According to r2SCAN meta-GGA, the monoclinic PdBi$_{2}$(010) surface (terminated by a half layer of PdBi$_{2}$, with PdBi$_{2}$ beneath) has a surface energy γ of 0.69 J m-2.

At the r2SCAN with HSE06 band edges level, a N atom occupying an O lattice site (N$_{O}$) in orthorhombic BaZn$_{2}$Si$_{2}$O$_{7}$ in Cmcm (site 8g at 0.19 0.97 0.25, in the growth that favours it most) shows an energy of defect formation with the Fermi level at the gap centre of 2.20 eV.

According to r2SCAN meta-GGA, the cubic SrCa$_{3}$F$_{8}$(221) surface in Pm$\bar{3}$m (terminated by a half layer of F, with 2 Ca beneath, from the bulk band edges) has an electron affinity of 0.31 eV.

At the r2SCAN+rVV10 level, monoclinic aluminum monoselenide in C2/m shows an E$_{exf}$ per unit area of 13.7 meV/Å², a per-atom exfoliation energy of 48 meV atom⁻¹, a single-layer ionisation potential of 5.50 eV and an electron affinity (EA) of a single layer of 3.14 eV.

At the r2SCAN meta-GGA level, the trigonal Ca$_{2}$PtZn$_{6}$(10$\bar{1}$1) surface in P$\bar{3}$m1 (Ca-terminated, with Zn beneath) shows an E$_{vac}$ − E$_{F}$ of 2.62 eV.

According to r2SCAN meta-GGA, the (210) surface of Ge7Si9 in Pm (ending in Ge7Si9 over Ge7Si9, from the bulk band edges) has an electron affinity of 4.22 eV.

According to r2SCAN meta-GGA, the B2 RhGa(110) surface (RhGa-terminated, with RhGa beneath) has an E$_{vac}$ − E$_{F}$ of 4.93 eV.

At the DD-RSH-CAM level, a Zn atom occupying a Li lattice site (Zn$_{Li}$) in hexagonal LiMg$_{4}$Os$_{2}$H$_{13}$ in P6$_{3}$/mmc shows a (+1/-1) thermodynamic transition level above the valence band edge of 4.33 eV and a (+1/-1) thermodynamic transition level below the conduction band edge of 1.48 eV.